DFT results

Within PBEsol ΔSCF on r2SCAN+rVV10 geometries, an O atom (bonded to C, and to Al of the surface; accepting an H bond from O) of intact adsorbed acetylacetone (enol) on clean (110) surface of RuAl (coverage 1.00 × 10¹⁴ cm⁻²) (remark: not checked against measurements) is found to have a core-level O 1s binding-energy shift (relative to O bonded to C in gaseous Hacac, after adding the adsorbate-free surface's work function) of -1.44 eV.